{"formula": "t-Hf0.5Zr0.5O2 (101) slab in vacuum (P42/nmc, 6 cation layers)", "case": "indexed on a 3.6 × 3.6 × 5.2 Å cell, Hf and Zr in alternate planes, bare, 2 Dy for Hf and 1 O vacancy per 45 Å² cell, dopants in the second cation layer", "xc": "r²SCAN on r²SCAN+rVV10 geometries", "remark": "the same calculation in r2SCAN+rVV10 missed its lab check; the doped film is only metastable with the dopants in the middle; includes a rearrangement of a face with the dopants in the middle", "segregation energy of dysprosium relative to the middle of the film, negative if favourable [eV per Dy]": -0.507}